DFT results

## CuAu-type InMg(110) surface, 6.9 Å film
GGA-PBE results
average nearest-neighbor distance ⟨d_NN⟩: 3.159 Å
z_max − z_min of the slab's atomic positions: 4.791 Å
min. internuclear distance: 3.138 Å